We ran BEEF-vdW on B substituting for Si (site 4 of 5) in Ge2Si5C (Cm) (1 in 30) (remark: doubtful: it includes the strain energy of another functional's geometry) and found that its substitution energy is 1.62 eV.
When a substitutional hafnium impurity at the bismuth site (site 2 of 3) in Bi3SbSe3Te3 (Cm) (1/9 substitution) is calculated with LDA (remark: doubtful: it includes the strain energy of another functional's geometry), the substitution energy is -1.57 eV.
We ran r²SCAN+rVV10+SOC on a substitutional barium impurity at the lanthanum site in LaIr3Pt2 (P6/mmm) (1/6 substitution) (remark: doubtful) and found that its substitution energy is 2.28 eV.
When a substitutional zinc impurity at the magnesium site in CaMgIn (I4/mmm) (1/10 substitution) is calculated with LDA (remark: doubtful: it includes the strain energy of another functional's geometry), the substitution energy is 0.02 eV.
When Sb substituting for Te (site 3 of 3) in Hf4S4SeTe3 (P1) (1 in 6) is calculated with rev-vdW-DF2 (remark: doubtful: it relaxed to a cell whose proportions differ from the given one's by over 8%), the substitution energy is 1.23 eV.
When Li substituting for Ag in α-AgGaO2 (R-3m) (1 in 7) is calculated with HSE06 (remark: doubtful: it includes the strain energy of another functional's geometry), the substitution energy is -2.15 eV.
We ran r2SCAN on a substitutional mercury impurity at the aluminum site (4-fold site) in RuPtAl4 (R-3m) (1/16 substitution) (remark: doubtful) and found that its substitution energy is 1.78 eV.
When a substitutional ruthenium impurity at the silicon site in akimotoite (MgSiO3) (R-3) (1/14 substitution) is calculated with r2SCAN, the substitution energy is 6.29 eV.
When a substitutional bismuth impurity at the tin site in Zr6IrSn2 (P-62m) (1/6 substitution) is calculated with r2SCAN, the substitution energy is 0.28 eV.
We ran MACE-MPA-0 (machine-learned potential) on a substitutional cobalt impurity at the ruthenium site in SrRuIr2Ga4 (R-3m) (1/4 substitution) and found that its substitution energy is 0.07 eV.
We ran SCAN on a substitutional boron impurity at the silicon site in Zn2GeSiP4 (I-4) (1/4 substitution) (remark: doubtful: it includes the strain energy of another functional's geometry) and found that its substitution energy is 1.35 eV.
We ran SevenNet-l3i5 (machine-learned potential) on Fe substituting for Rh in ScHfRhZn (F-43m) (1 in 8) and found that its substitution energy is 1.31 eV.